We ran rev-vdW-DF2 on HfZrNbSe$_6$ (#156) and found that its electronic density of states near the Fermi level (within about 0.2 eV) is 0.337 states/eV per atom. We ran WC on a two-dimensional crystal of HfTaSe$_4$ (-1% biaxial strain in its plane) and found that its work function φ is 5.03 eV. We ran PBE+U on Cs$_3$MnO$_3$ (#14) and found that its net magnetization is 0.00 μ_B/atom. When InHgB$_2$C$_2$ (#164) is calculated with r2SCAN+rVV10 (remark: doubtful: it includes the strain energy of another functional's geometry), the formation energy is 0.39 eV per atom. When NaCoCrO$_4$ (#59) is calculated with PBE+U, the net magnetization is 0.29 μ_B/atom. When Pb$_3$ZrO$_5$ (#140) (at 6 GPa) is calculated with SevenNet-l3i5 (machine-learned potential), the volume is 15.7 Å³/atom. When Ru$_3$Ni (#47) is calculated with PW91, the electronic density of states near the Fermi level (within about 0.2 eV) is 1.212 states/eV per atom and the ⟨v$_F$⟩ is 3.794 10⁵ m/s. When CaHfAg$_7$Hg$_3$ (#6) is calculated with PBE, the volume is 20.4 Å³/atom. When Pb$_2$HfTiO$_6$ (#123) is calculated with PBE, the hole effective mass (harmonic mean over directions) is 0.462 mₑ. We ran revTPSS on Fe$_3$NiN (#221) and found that its electronic density of states near the Fermi level (within about 0.2 eV) is 0.841 states/eV per atom, its spin polarization P close to the Fermi level is -64.60 % and its maximum local spin moment is 2.423 μB. When hcp Cu (P63/mmc) is calculated with GFN1-xTB (tight binding), the elastic tensor component C$_{44}$ is 15.95 GPa, the ν$_{VRH}$ is 0.383, the aggregate compressional wave velocity V$_P$ is 3.601 km s⁻¹, the transverse elastic wave velocity in the polycrystal is 1.568 km s⁻¹ and the Θ$_D$ (elastic) is 218.7 K. In the lab, Cu (Fm-3m) shows a longitudinal speed of sound of 5010 m/s (298 K, rolled) and a transverse speed of sound of 2.27 km/s (298 K). In the lab, Cu (fcc, Fm-3m) shows a Poisson's ratio of 0.33 (approximate) and a Debye temperature of 315 K. We ran rev-vdW-DF2 on ScBN$_2$ (#164) and found that its crystal density is 3.515 g/cm3, its mean nearest-neighbour distance is 1.843 Å, its cell parameter a is 2.934 Å, its unit cell dimension c is 10.62 Å and its average Sc-site bond length (3 nearest neighbors) is 1.929 Å. We ran PET-OMAD-S (machine-learned potential) on SiGe (#166) and found that its bulk modulus is 76 GPa. We ran r2SCAN+D3(BJ) on TaWMoS$_6$ (#156) (-0.75% biaxial strain in the (0001) plane) and found that its cell parameter a is 3.198 Å, its unit cell dimension c is 18.36 Å, its crystal density is 6.668 g/cm3, its mean nearest-neighbour distance is 2.417 Å, its shortest W nearest-neighbour distance is 2.409 Å and its maximum distance from W to its first-shell neighbors is 2.410 Å. We ran LDA on Ge$_2$VSbTe$_5$ (#156) and found that its net magnetization is 0.23 μ_B/atom. We ran PBE on RbNaHI (#99) (-1% uniaxial strain along [001]) and found that its ε(0) is 8.5.